HSE12s predicts that Sr₃BaPo₄ (Pm-3m) (remark: doubtful: it includes the strain energy of another functional's geometry) has an alloy formation enthalpy from the Fm-3m parent compounds BaPo and SrPo of 17.37 meV atom⁻¹.